- KLaO6Ti2 (space group P4/mmm), -0.8% biaxial strain in the (001) plane: AM05 (remark: doubtful) hole mass (harmonic mean over directions) 1.181 m_e
- ScSbSeSTe, sheet, +1% biaxial strain in its plane: DFT-PBE hole mass (harmonic mean over directions) 0.574 m_e, energy relative to the unstrained cell 1.534 meV/atom, mean in-plane stress, positive in tension 0.918 N/m
- Bi4LaMg4Na (space group P2/m): DFT-r2SCAN hole mass (harmonic mean over directions) 0.206 m_e
- Ga2LuO6Y (space group P4/mmm): DFT-PBEsol hole mass (harmonic mean over directions) 0.766 m_e
- AgCl2Na (space group P-3m1), -2.25% biaxial strain in the (0001) plane, other dimensions held: DFT (LDA) hole mass (harmonic mean over directions) 1.173 m_e, energy relative to the unstrained cell 6.167 meV/atom, mean in-plane stress, positive in tension -2.388 GPa
- Al3As2In2P3 (space group R3m): SCAN hole mass (harmonic mean over directions) 0.268 m_e
- ordered GeS0.5Se0.5 (space group P21/m): DFT (LDA) hole mass (harmonic mean over directions) 0.418 m_e
- Al4P3As (space group R3m), +3% shear strain between [0001] and [11-20]: PBE+D3(BJ) hole mass (harmonic mean over directions) 0.346 m_e, energy relative to the unstrained cell 2.407 meV/atom, shear stress 1.230 GPa